crystal	case	theory	remark	E_TS(covered) − E_TS(clean), both relative to the gas phase [eV]
H2_ads → 2 H_ads on Ru(0001) (preadsorbed Cp, 2.5 nm⁻²)	A = 1.59 nm²	optB88-vdW//rev-vdW-DF2	the same calculation in rev-vdW-DF2 missed its lab check on clean surfaces' barriers; the clean surface's cell may differ in width; the top lies below the separated reactants or products	0.02
step MoO2Br2* + Si* → MoO2Br* + SiBr* on Mo(110) with a preadsorbed Si coverage of 10.7 nm⁻²	A = 1.12 nm²	RPBE//rev-vdW-DF2	the surface itself rearranges; only an estimate, as no saddle converged	2.97